DFT results

cubic W (space group Im3̄m), F diffusing interstitially by r2SCAN+rVV10 + harmonic transition-state theory on rescaled r2SCAN geometries and vibrations (remark: not checked against measurements; most of the impurity would be trapped at vacancies, so a measured diffusivity would be lower) → log10 of the diffusivity in m²/s (100 °C) -11.6, log10 of the diffusivity in m²/s (400 °C) -9.6, log10 of the diffusivity in m²/s (800 °C) -8.6, activation energy of diffusion (Arrhenius slope at 400 °C) 0.34 eV, log10 of the diffusion prefactor D0 in m²/s (400 °C) -7.0
amorphous phase of SiO₂, one H2O molecule, diffusion bottleneck of a single cell, in an Si11O11 ring, centered 2.18 Å from the closest atom of the guest-free glass, closest contact d(H–O) = 1.71 Å by r2SCAN+rVV10 (remark: a learned potential made the glass; a lower path may be missing; the top is approximate, as no saddle converged) → length of the hop over the barrier 4.1 Å, largest net move of an atom of the glass in the hop over the barrier 0.3 Å, barrier of that single hop from its shallower side (at coarser settings) 0.28 eV, barrier of that single hop from its deeper side (at coarser settings) 0.59 eV
amorphous In-Ga mixed oxide with a molar In-to-Ga ratio of 1:5, Ga atom (bonded to 5 O; to 4 O without the defect; 3.32 Å from the defect) at an O vacancy holding one H (charge +1; as H on metal; the missing O was bonded to 3 Ga; nearest metals Ga at 2.0 Å, Ga at 2.2 Å, Ga at 2.7 Å, Ga at 3.0 Å and Ga at 3.3 Å) by r2SCAN meta-GGA (remark: not checked against measurements; a learned potential made the glass; includes a lasting rearrangement of the glass; without the cell's charged background, about 0.2 eV higher per unit of positive charge; with the core hole its sign may differ) → initial-state Ga 1s binding-energy shift (relative to its element's mean in the defect-free film) 0.10 eV, initial-state Ga 1s binding-energy shift (relative to the same atom without the defect) 0.17 eV
cubic Al (space group Fm3̄m), freestanding 1.15 nm thick membrane with (111) surface orientation, made, 5 atomic layers thick, top surface covered by an ordered chlorine overlayer at 7.3 atoms nm⁻², T = 300 K, current ∥ [12̄1] by PBEsol on rescaled r2SCAN geometries (remark: not checked against measurements; the adsorbed atoms are so close that they probably repel and overlap) → ballistic conductance per width 14.1 G₀/nm, ballistic conductance per cross-sectional area 0.941 ×10¹⁵ S/m², ratio to the bulk's ballistic conductance per area 0.628, ratio to the bulk's conductivity (at the same constant relaxation time) 0.394, ratio to the clean film's ballistic conductance (along the same crystal direction) 0.666
the gas-phase reaction HfCp2(OiPr)2 → HfCp2(OiPr) + OiPr by ωB97M-V//PBE0-D3(BJ) (remark: not checked against measurements) → bond dissociation enthalpy at 298 K 429.9 kJ/mol, Gibbs energy of reaction at 298 K and 1 bar 369 kJ/mol, Gibbs energy of reaction at 500 K and 1 bar 325 kJ/mol, Gibbs energy of reaction at 700 K and 1 bar 283 kJ/mol
Ti₃AlC(001)/m-HfO₂(001)/Ti₃AlC(001) stack, model's 2 Ti atoms bonded to three Al, one C and one O in the electrode in a stack by PBEsol on r2SCAN geometries (remark: atoms' shifts narrowly missed their lab check; one small model of the interface; the stack's own moments are left out) → mean initial-state Ti 2p binding-energy shift (relative to the mean line inside the electrode) 0.55 eV, lowest initial-state Ti 2p binding-energy shift (relative to the mean line inside the electrode) 0.52 eV, highest initial-state Ti 2p binding-energy shift (relative to the mean line inside the electrode) 0.57 eV
low-density a-InGaZnO₄ model with ρ = 5.24 g·cm⁻³, O atom (bonded to 3 In and 1 Ga; 2.88 Å from the defect) at interstitial H (charge -1; as a hydroxyl; nearest metals Ga at 2.5 Å, In at 2.6 Å, In at 2.9 Å, Ga at 2.9 Å and In at 3.0 Å) by HSE06 on r2SCAN geometries (remark: such values missed their lab check; a learned potential made the glass; metals trap two of the electrons, and in HSE06 such forms are almost never as stable as charge +1; includes a lasting rearrangement of the glass; the sign means little, as η is near 1) → quadrupole coupling C_Q of ¹⁷O -2.36 MHz
clean NiAl(110), S atom (bonded to H and C, and to Ni of the surface) of intact adsorbed MeSH, coverage = 1.08/nm2 by r2SCAN on r2SCAN+rVV10 geometries → Bader charge of S (ground state) 0.01 e, Bader charge of S (with the core hole, counting its charge) -0.14 e, adsorbate's gain of Bader electrons with the core hole (which overstates the charge transfer) 0.63
C40 Si₂V (space group P6₂22) by r2SCAN meta-GGA → lattice constant a 4.530 Å, lattice constant c 6.326 Å; vs lab value: a = 4.56, c = 6.36 Å (C40)
loss of one F atom from adsorbed SiH₂F to the Rh(211) surface, leaving SiH₂* and F* by rev-vdW-DF2 (remark: not checked against measurements; a bond is so stretched that an adsorbate may be little more than its pieces) → reaction energy (each species adsorbed separately) 0.47 eV
H₃PO₄-promoted aqueous-phase hydrolysis of the Si-O linkage in the Si(OSiH₃)₂F-OSiH₃ cluster representing SiO₂, associative pathway, 3 additional explicit waters, etchant concentration 1 mol/L by LC-ωPBE-D3(BJ)/SMD//B3LYP-D4 (remark: this method missed its lab check; the change with temperature is unreliable) → log10 of the Eyring rate per bond in s⁻¹ (80 °C, 1 mol/L of etchant) 2.0, log10 of the Eyring rate per bond in s⁻¹ (160 °C, 1 mol/L of etchant) 2.0
H-covered (112̄0) face of 4H-SiC, reaction CH3(g) + H* → CH4(g) (abstraction by a radical) at a surface Si atom, surface supercell of 1.07 nm² by ωB97M-V//r2SCAN+rVV10 with a CCSD(T) cluster correction (remark: r2SCAN+rVV10 missed its lab check on barriers) → activation barrier (from the adsorbed state) 0.37 eV, transition-state energy (relative to the separated reactants) 0.21 eV, reverse barrier (from the adsorbed products) 1.10 eV, overall barrier (largest rise from any state to a later one, desorption included) 0.37 eV
polar orthorhombic (Pca21) Hf0.5Zr0.5O2 with La on 6.25% of the cation sites, Ge on 3.12% of the cation sites and compensating vacancies on 1.56% of the O sites, stress-free, one quasi-random Zr15Hf14La2GeO63 cell, lowest unconstrained path found for polarization reversal in 32 formula units by r2SCAN+rVV10 (remark: not checked against measurements) → switching barrier 22.0 meV per formula unit
HI adsorbate on the Al/Rh-terminated RhAl(110) facet by rev-vdW-DF2 (remark: this method missed its lab check on binding energies; some starts fell apart, so it may be short-lived) → harmonic free energy of adsorption at 10 Pa (200 °C) 0.42 eV, harmonic free energy of adsorption at 10 Pa (300 °C) 0.63 eV, harmonic free energy of adsorption at 10 Pa (400 °C) 0.85 eV
reactant complex of the gas-phase abstraction Mo(N(CH3)2)4 + H → Mo(CH3NCH2)(N(CH3)2)3 + H2, S = 1/2 by r2SCAN-D4//ωB97X-D3(BJ) (remark: not checked against measurements) → enthalpy at 298 K relative to the separated reactants -172.4 kJ/mol
GaN:Gd (16.7 cat%), layered hexagonal structure with the layers fixed flat, fully relaxed, single Ga₄₀Gd₈N₄₈ SQS by DFT (PBEsol) (remark: not checked against measurements) → energy relative to the wurtzite phase 347.1 meV per formula unit
HCl/Ge(100)-(2×1)-Cl (one Cl bonded to each dimer atom), adsorbed without dissociation, 0.78/nm² by r2SCAN+rVV10 (remark: not checked against measurements) → adsorption energy (negative if bound) -0.16 eV
zinc-blende GaSb (space group F-43m), Te on Sb's site, charge +1, no free-carrier scattering, 1e20 defects/cm³, 300 K, relaxation-time approximation by PBEsol (partly with r2SCAN force constants) + T-matrix and Boltzmann transport (remark: the same calculation in r2SCAN missed its lab check on dopants that give free carriers; the defect's scattering is probably a little low; the host's gap nearly or wholly closes in this functional) → phonon frequency (below which 50% of the heat is carried) 1.1 THz, phonon mean free path (below which 50% of the heat is carried) 430 nm
HfO₂ in the polar orthorhombic Pca2_1 structure with Mo replacing 6.25% of the cations and 3.12% of the cation sites left empty for charge compensation, fully relaxed, one Hf₂₉Mo₂O₆₄ SQS, uniform shift-across (SA) switching path through Pbcm, O passing through the cation planes by DFT (PBEsol) (remark: not checked against measurements) → switching barrier 153.2 meV per formula unit, energy of the reversed state relative to the start, with the dopants left in place 3.5 meV per formula unit, spontaneous polarization (half the charge switched along c) 68.2 μC/cm²
the reaction Si3H8* → SiH3SiHSiH3* + H* on Si-terminated CoSi2(111) precovered with 6.3 CH2CHCH2 per nm², 1.12 nm² cell by harmonic transition-state theory on r2SCAN+rVV10//rev-vdW-DF2 (remark: the same calculation in rev-vdW-DF2 missed its lab check on clean surfaces' barriers; the surface itself rearranges; the search may have missed a lower arrangement of the layer; the barrier may be too low, as DFT didn't follow the whole path) → log10 of the forward rate constant in s⁻¹ (200 °C) -13.3, log10 of the forward rate constant in s⁻¹ (300 °C) -9.1, log10 of the forward rate constant in s⁻¹ (400 °C) -6.1, log10 of the reaction probability per collision from the gas (300 °C, if the layer doesn't block it) -21.8
the gas-phase reaction SiH2(NMe2)2 + H2O → SiH(NMe2)2(OH) + H2 by CCSD(T)//PBE0-D3(BJ) (remark: not checked against measurements; the barrier from the reactants' complex may be much higher) → activation enthalpy at 298 K (one step, from separated reactants) 124.2 kJ/mol
clean Si₀.₇₅Ge₀.₂₅(001) surface with (2×1) periodicity, reaction SiH3CH3(g) → SiH2CH3* + H* (dissociative adsorption) at the two atoms of one dimer (bare Si and bare Si), surface supercell of 2.41 nm² by RPBE//r2SCAN+rVV10 (remark: not checked against measurements; one random arrangement of the alloy) → adsorption energy before reaction (negative if bound) 0.04 eV, reaction energy (from the separated reactants to the product) -1.61 eV
adsorbate-free Si(100) with buckled Si-Si dimers in a p(2×2) arrangement, C atom (in C6H15O3Si; bonded to 2 H, O and C; one of 2 alike) of reacted Si(OEt)4 (split into C6H15O3Si (on Si) and C2H5O (on Si)), coverage = 0.85/nm2 by PBEsol ΔSCF on r2SCAN+rVV10 geometries (remark: its lab check passed, but had no case like this; other products may be lower; less sure, as electrons probably drifted into a level that the hole pulls down) → core-level C 1s binding energy (from the vacuum level of the adsorbate-free surface, calibrated to one measured line) 292.76 eV
Σ15 (5-12)[11-2] symmetric tilt grain boundary in fcc Ag by RPBE (remark: the same calculation in r2SCAN missed its lab check) → grain boundary energy 0.430 J/m²
CaNiH3 (space group Pm-3m), r2SCAN structure by HSE06 hybrid DFT → product ρλ of resistivity and mean free path (constant mean free path) 13.6 ×10⁻¹⁶ Ω m²
(111)-oriented polar orthorhombic Hf₀.₅Zr₀.₅O₂ (space group Pca2_1) between short-circuited (0001)-oriented ruthenium electrodes, 6 cation monolayers, chemically ordered, hcp Ru epitaxially strained to the film, sharp interfaces, monodomain, P referenced to Fm-3m fluorite, 1/2 ML O added at the top interface (1 ML = one per outermost cation), P pointing down by HSE06 band edges on the r2SCAN+rVV10 line-up (remark: this method missed its lab check) → electron barrier (interface that the polarization points away from) 2.75 eV, electron barrier (interface that the polarization points toward) 2.49 eV, hole barrier (interface that the polarization points away from) 2.98 eV, hole barrier (interface that the polarization points toward) 3.25 eV
Al atom dissolved interstitially in amorphous Zn₂SiO₄, q = +1 e, averaged over the simulation cells by RPA on r2SCAN's orbitals (remark: not checked against measurements; a learned potential made the glass; charge or spin leaves the guest in some cells; from 1 of 2 cells) → change from r2SCAN in the barrier to migrate 10 Å from its lowest site 0.16 eV
the gas-phase dissociation norbornadiene → C7H7 (SMILES C1=CC2C=C[C]1C2) + H, parent molecule: bicyclo[2.2.1]hepta-2,5-diene by PBE0-D3(BJ)//ωB97X-D3(BJ) (remark: not checked against measurements) → bond dissociation energy at 0 K 4.49 eV
dissociation of adsorbed O₃ into adsorbed O₂ and O on O-precovered Ir(111) (9.7 O atoms per nm²), A = 1.03 nm² by harmonic transition-state theory on RPBE//rev-vdW-DF2 (remark: the layer rearranges into a higher form than its reference, and a lower one may exist; the search may have missed a lower arrangement of the layer; the barrier may be too low, as DFT didn't follow the whole path) → log10 of the backward rate constant in s⁻¹ (300 °C, per site at unit coverages) 6.5, log10 of the reaction probability per collision from the gas (300 °C, if the layer doesn't block it) -0.1
bare Cu(111) as against amorphous HfO₂ with 6.7 × 10¹⁴ OH/cm², initial uptake of MoO2Cl2 after the inhibitor (dimethylamino)trimethylsilane (100 Pa; a full layer wherever it stays), precursor pressure of 10 Pa by transition-state theory on rev-vdW-DF2//r2SCAN+rVV10 (no better than guessing on published processes) (remark: this method missed its lab check on sticking probabilities; first steps on ideal surfaces, not a film's selectivity; one patch of a glass that a learned potential made; the limits are for a further step that takes 1 s or no time; this approach missed its lab check on selectivity) → lower limit of log10 of the uptake rate on Cu(111) over that on HfO2 (250 °C) -1.0, upper limit of log10 of the uptake rate on Cu(111) over that on HfO2 (250 °C) 5.0
monoclinic HfO₂ (space group P2₁/c), Mo incorporated on the Hf sublattice (Mo_Hf), M_tot = 2 μ_B at q = -2, M_tot = 1 μ_B at q = -3 by HSE06 hybrid DFT (remark: one charge is never the lowest (negative U); the host also self-traps holes; such energies were too low in their lab check) → vertical emission energy if radiative (hole capture at charge -3) 4.27 eV
zinc-blende-type AlN alloyed with Zn and Zr at cation fractions of 16.7% and 16.7%, respectively, fully relaxed, single Al₃₂Zn₈Zr₈N₄₈ SQS by HSE06 on r2SCAN+rVV10 geometries (remark: not checked against measurements) → highest filled level relative to the wurtzite phase's (aligned at the anions) -0.37 eV, lowest empty level relative to the wurtzite phase's (aligned at the anions) -0.36 eV